Computed values

CH₂CC_ads on rhodium (211); rev-vdW-DF2; shortest bond from adsorbate C to surface Rh: 2.00 Å; C-C bond length within the adsorbate: 1.42 Å; longest C-H bond length within the adsorbate: 1.10 Å